Ta₃AuC₂As [No. 11]; DFT (PBEsol); magnetic moment 0.0 μB/atom